Computed values

crystal & space group & theory & N(E) within ~0.4 eV of E$_F$ [states/eV per atom] \\
\hline
TiRu3O8 & P2/m & r2SCAN meta-GGA & 0.530 \\